Simulation summary

1. monoclinic HfO2 (P21/c), S on O's site next to interstitial Li: HSE06 (remark: S_O–Li_i(+5) may not be converged; a level of S_O–Li_i may be missing) binding energy E_b (> 0 is attractive) for S_O^{4+} + Li_i^{+} -> (S_O–Li_i)^{5+} -0.52 eV